{"formula": "L1₀-ordered AuAg", "case": "uniaxial [100] strain of -3%", "xc": "PBE+D3(BJ)", "remark": "doubtful", "energy relative to the unstrained cell [meV/atom]": 7.599}
{"formula": "MgZnO2", "sg": "P-3m1", "case": "+2.4% uniaxial strain along [11-20]", "xc": "DFT (PBEsol)", "hole mass (harmonic mean over directions) [m_e]": 1.178, "energy relative to the unstrained cell [meV/atom]": 3.944, "uniaxial stress, positive in tension [GPa]": 5.439}
{"formula": "Al2AsSb", "sg": "P-4m2, no. 115", "case": "fixed Ga2AsSb cell", "xc": "PBE+D3", "bulk modulus [GPa]": 59}
{"formula": "Ru4IrCu3Al6", "sg": "Amm2, no. 38", "case": "+3% [001]/[010] shear strain", "xc": "DFT (PBEsol)", "density of states within about 0.4 eV of the Fermi level [states/eV per atom]": 0.500, "energy relative to the unstrained cell [meV/atom]": 2.083, "shear stress [GPa]": 1.685}
{"formula": "MnTiO4", "sg": "Cmmm, no. 65", "xc": "MACE-MPA-0 (machine-learned potential)", "remark": "not the ground state", "lowest optical phonon at the zone centre (negative if imaginary) [cm⁻¹]": 46.44}
{"formula": "Ga4As3Bi", "sg": "Pmm2", "case": "-1.5% biaxial strain in the (001) plane", "xc": "r2SCAN meta-GGA", "lattice constant a [Å]": 4.058, "lattice constant b [Å]": 8.136, "lattice constant c [Å]": 5.911, "density [g/cm³]": 6.063, "mean distance to the nearest neighbour [Å]": 2.479, "shortest distance from As to its first shell of neighbours [Å]": 2.436}
{"formula": "Ni", "sg": "Fm-3m", "xc": "DFT (PBEsol)", "density [g/cm³]": 9.359, "mean distance to the nearest neighbour [Å]": 2.451, "lattice constant a [Å]": 3.467, "mean distance from the Ni site to its 12 nearest neighbours [Å]": 2.451, "lab value": "density 8.9 g/cm³ (fcc, 298 K), a = 3.52 Å (fcc, 298 K)"}
{"formula": "titanium monosulfide", "sg": "P-6m2, no. 187", "xc": "r2SCAN meta-GGA", "remark": "doubtful", "density of states within about 0.2 eV of the Fermi level [states/eV per atom]": 0.162}